Simulation summary

(101)-oriented α-cristobalite SiO2 with 4.9 × 10¹⁴ single ≡Si-OH groups per cm², ordered monolayer of the silanetriol C6H8O3Si (O-H* + R-Si(OH)3 → O-Si(OH)2R* + H2O, R = phenyl), molecular coverage 2.45 nm⁻², 1 per periodic cell; rev-vdW-DF2 (remark: this kind of calculation missed its lab check; the silanes aren't cross-linked); SAM thickness (uncoated surface's top atom to molecules' top atom, H atoms excluded): 3.6 Å
(0001) face of bare cobalt, ordered monolayer of the phosphonic acid C2H7O3P (R-PO(OH)2 → RPO3H* + ½ H2, R = ethyl), molecular coverage 3.17 nm⁻², 1 per periodic cell; rev-vdW-DF2 (remark: this kind of calculation missed its lab check); SAM thickness (uncoated surface's top atom to molecules' top atom, H atoms excluded): 4.4 Å
bare (0001) surface of α-Al2O3, ordered monolayer of the carboxylic acid C12H22O2 (R-COOH → RCOO* + H*, R = undec-10-enyl, H* on a surface anion), molecular coverage 2.56 nm⁻², 1 per periodic cell; rev-vdW-DF2 (remark: this kind of calculation missed its lab check); SAM thickness (uncoated surface's top atom to molecules' top atom, H atoms excluded): 9.1 Å
Si(111), with one H on each top Si atom, ordered monolayer of the alkyne C10H18 (Si-H* + R-C≡CH → Si-CH=CHR*, R = octyl), 3.13 molecules per nm², 2 per cell; rev-vdW-DF2 (remark: this kind of calculation missed its lab check); SAM thickness (uncoated surface's top atom to molecules' top atom, H atoms excluded): 8.9 Å